- (101)-oriented alpha-cristobalite SiO2 with 4.9 Q3 Si-OH surface sites per nm², band of the B-O stretch of O bonded to B and Hf (mixed with the B-O stretch of OH bonded to B and Hf; B-O stretch of O bonded to B and Si; one mode per cell) at the reacting site after the step B-O-H* + HfCl4 → B-O-HfCl3* + HCl (earlier: BCl3 binds at O-H and loses Cl as HCl, then H2O replaces the grafted group's Cl with OH, releasing HCl (twice)), 1.6 nm² cell: rev-vdW-DF2 (remark: not checked against measurements; the product may have lower forms) I_IR per cell (E ⊥ surface) 54 km/mol